{"compound": "Ca4MnS5", "space_group": "I-4, tetragonal", "method": "r2SCAN+rVV10", "bulk modulus [GPa]": 46}